DFT results

## NbTa2Sb in Ama2, #40
PBEsol results
density of states within about 0.2 eV of the Fermi energy: 0.456 states/eV per atom
modulus of rigidity (Hill average): 91.33 GPa
polycrystalline Young's modulus (Hill): 237.3 GPa
Poisson's ratio νH in the Hill approximation: 0.299
polycrystalline longitudinal sound velocity: 4.894 km/s
polycrystalline shear wave velocity: 2.619 km/s

## Al3Cu in Pm-3m, #221
SCAN+rVV10 results
density of states within about 0.2 eV of the Fermi energy: 0.358 states/eV per atom
average vF: 12.13 10⁵ m/s

## SnMgNa2Te4 in P2/m, #10
PBEsol results
density of states within about 0.2 eV of the Fermi energy: 0.362 states/eV per atom
modulus of rigidity (Hill average): 14.62 GPa
polycrystalline Young's modulus (Hill): 37.98 GPa
Poisson's ratio νH in the Hill approximation: 0.299
polycrystalline longitudinal sound velocity: 3.193 km/s
polycrystalline shear wave velocity: 1.710 km/s

## Ir2LaB2 in Fddd, #70
r2SCAN+rVV10 results
density of states within about 0.2 eV of the Fermi energy: 0.405 states/eV per atom

## Mo2V in P-3m1, #164
LAK results
density of states within about 0.2 eV of the Fermi energy: 0.558 states/eV per atom
average vF: 5.884 10⁵ m/s

## GeSiC in Imm2, #44, uniaxial strain ε = -3% along [100]
optB88-vdW results
density of states within about 0.2 eV of the Fermi energy: 0.136 states/eV per atom
energy difference ΔE with respect to the unstrained lattice: 10.07 meV/atom
uniaxial stress (+ tensile, − compressive): -5.915 GPa

## AuNiO2 in P63/mmc, on the lattice of AuRhO2
PBEsol results
density of states within about 0.2 eV of the Fermi energy: 0.523 states/eV per atom
degree of spin polarisation around EF: 67.03 %
largest local spin magnetic moment μ_spin: 0.784 μ_B

## HfCu4Zn in F-43m
PBEsol+SOC results
density of states within about 0.2 eV of the Fermi energy: 0.197 states/eV per atom

## InCu2Sn4 in R-3m
rVV10 results
density of states within about 0.2 eV of the Fermi energy: 0.376 states/eV per atom

## C49 zirconium disilicide, +3% strain along [100], no Poisson relaxation
PBEsol results
density of states within about 0.2 eV of the Fermi energy: 0.266 states/eV per atom
energy difference ΔE with respect to the unstrained lattice: 11.04 meV/atom
uniaxial stress (+ tensile, − compressive): 7.012 GPa

## LaCuNiP2 in I-4m2
r2SCAN results
density of states within about 0.2 eV of the Fermi energy: 0.458 states/eV per atom
unscreened plasma energy averaged over polarisation directions: 4.219 eV
basal-plane Drude plasma energy ħω_p: 4.324 eV
ωp ∥ c: 4.000 eV
ρ × λ (directional average): 13.77 10⁻¹⁶ Ω m²
bulk resistivity × MFP, basal plane: 13.30 10⁻¹⁶ Ω m²

## Pd3Ca2Si in R-3m, #166, +2% biaxial strain parallel to (11-20)
PBEsol results
density of states within about 0.2 eV of the Fermi energy: 0.340 states/eV per atom
energy difference ΔE with respect to the unstrained lattice: 9.145 meV/atom
avg. in-plane stress (+ = tension): 3.957 GPa

## W5Nb2 in R-3m, #166, +0.5% biaxial strain parallel to (0001)
HSE06 results
density of states within about 0.2 eV of the Fermi energy: 0.354 states/eV per atom
energy difference ΔE with respect to the unstrained lattice: 1.235 meV/atom

## Cu2Ti in P6/mmm, #191
HSE06 results
density of states within about 0.2 eV of the Fermi energy: 0.546 states/eV per atom
average vF: 5.245 10⁵ m/s

## Ba2SrCaSb2 in P-4m2
r2SCAN results
remark: doubtful: the average over energy may be far from the value at the Fermi level itself, and can even change the other way
density of states within about 0.2 eV of the Fermi energy: 1.568 states/eV per atom

## NiPd4 in I4/mmm, #139, uniaxial strain ε = -2% along [110]
LDA results
density of states within about 0.2 eV of the Fermi energy: 1.793 states/eV per atom
degree of spin polarisation around EF: -36.05 %
largest local spin magnetic moment μ_spin: 0.813 μ_B

## discandium carbide in P-3m1, #164
PBEsol results
density of states within about 0.2 eV of the Fermi energy: 0.910 states/eV per atom
average vF: 2.123 10⁵ m/s

## Ag3Cu3Mo2 in Amm2, #38
PBEsol results
density of states within about 0.2 eV of the Fermi energy: 0.868 states/eV per atom
modulus of rigidity (Hill average): 46.24 GPa
polycrystalline Young's modulus (Hill): 127.0 GPa
Poisson's ratio νH in the Hill approximation: 0.373
polycrystalline longitudinal sound velocity: 4.768 km/s
polycrystalline shear wave velocity: 2.145 km/s

## OsMn2Si in Pmmm, #47, -1.2% biaxial strain parallel to (100)
PBEsol results
remark: doubtful
density of states within about 0.2 eV of the Fermi energy: 0.625 states/eV per atom
average vF: 2.384 10⁵ m/s
degree of spin polarisation around EF: 76.48 %
largest local spin magnetic moment μ_spin: 2.609 μ_B
energy difference ΔE with respect to the unstrained lattice: 4.411 meV/atom
avg. in-plane stress (+ = tension): -4.656 GPa

## SnGdN in P4/nmm, #129, P = 1 GPa
PBEsol results
density of states within about 0.2 eV of the Fermi energy: 0.479 states/eV per atom
degree of spin polarisation around EF: 18.32 %
largest local spin magnetic moment μ_spin: 6.747 μ_B

## RuCuAl in P4/nmm
LAK results
density of states within about 0.2 eV of the Fermi energy: 0.649 states/eV per atom

## CdB in R-3m, #166
PBEsol results
density of states within about 0.2 eV of the Fermi energy: 0.272 states/eV per atom
average vF: 9.277 10⁵ m/s
unscreened plasma energy averaged over polarisation directions: 8.238 eV
basal-plane Drude plasma energy ħω_p: 8.508 eV
ωp ∥ c: 7.670 eV
ρ × λ (directional average): 9.056 10⁻¹⁶ Ω m²

## L12 Ni3Cr in Pm-3m, #221, uniaxial strain ε = +2% along [001]
AM05 results
density of states within about 0.2 eV of the Fermi energy: 1.138 states/eV per atom
average vF: 2.053 10⁵ m/s
degree of spin polarisation around EF: 81.68 %
largest local spin magnetic moment μ_spin: 2.066 μ_B
energy difference ΔE with respect to the unstrained lattice: 2.743 meV/atom
uniaxial stress (+ tensile, − compressive): 4.139 GPa

## Ga5P4Bi in R3m, #160
HSE06 results
density of states within about 0.2 eV of the Fermi energy: 0.052 states/eV per atom